DFT results

With GGA-PBEsol, we obtain for copper(II) chromate (Cmcm) (remark: doubtful: this method may have relaxed the cell to another structure than the given one) a volume of 12 Å³/atom.
With AK13, we obtain for Pb2Ge3Se5 (R-3m) (remark: doubtful) a hole mass (harmonic mean over directions) of 0.103 m_e.
Calculations on HfSi5N8 (I-4) with PET-OMAD-S (machine-learned potential) yield a lowest optical phonon at the zone centre (negative if imaginary) of 80.32 cm⁻¹.
With optPBE-vdW, we obtain for Nb2AlC MAX phase (P63/mmc) ([1-100], [11-20] shear strain component = +2.4%) a density of states within about 0.2 eV of the Fermi level of 0.413 states/eV per atom, an energy relative to the unstrained cell of 2.810 meV/atom and a shear stress of 2.492 GPa.
With N12, we obtain for Cd3Se2Te (P31m) a computed band gap of 0.4 eV.
When Bi2Te3 (R-3m) is measured, the formation enthalpy is -77.4 kJ/mol (298 K). With DFT-LDA, we obtain for bismuth telluride (R-3c) (remark: doubtful: it includes the strain energy of another functional's geometry) a formation energy of -0.1 eV/atom.
Calculations on Sr2ZnO3 (P-3m1) with SevenNet-0+D3(BJ) (machine-learned potential) yield a formation energy of -2.3 eV/atom.
In experiments on unstrained Cu2ZnGeSe4 (tetragonal), the band gap is 1.63 eV. Calculations on stannite copper zinc germanium selenide (I-42m) (-1% (100) biaxial strain) with HSE yield a computed band gap of 0.9 eV.
Calculations on CdIn3Ir4Rh4Al4 (P-43m) with HSE (remark: doubtful: it includes the strain energy of another functional's geometry) yield a formation energy of -0.7 eV/atom.
With PBEsol+DMFT, we obtain for 1T-palladium ditelluride a largest lasting moment of a d shell in the paramagnet of 0.033 μB, a largest instantaneous moment of a d shell of 0.818 μB and a mass enhancement of the quasiparticles of 1.018.
Calculations on Li2HgSiSe3Te (Cm) with PET-MAD-S 1.6 (machine-learned potential) (remark: without LO-TO splitting) yield a highest zone-center phonon of 421 cm-1.
Calculations on Fe2Co9Pd (P3m1) (+2% [0001] uniaxial strain) with GGA-PBEsol yield a mean transverse strain of -0.416 %.
Calculations on Ti5MoRh4 (P4/mmm) with r2SCAN+rVV10 (remark: doubtful: it includes the strain energy of another functional's geometry) yield a formation energy of -0.7 eV/atom.
With DFT-LDA, we obtain for TiCoPtAl (F-43m) (+2.4% [001] uniaxial strain) a magnetic moment of 0.2 μB/atom.
With WC, we obtain for Rb2KAu3Bi2 (R-3m) ([0001], [11-20] shear strain component = +1.5%) a computed smallest direct gap of 1.176 eV.
With r²SCAN, we obtain for Nb4Al3 (I4/mmm) a density of 6.176 g/cm³, a mean distance to the nearest neighbour of 2.801 Å, a lattice constant a of 3.431 Å, a lattice constant c of 20.68 Å and a mean distance from the Nb site to its 9 nearest neighbours of 2.833 Å.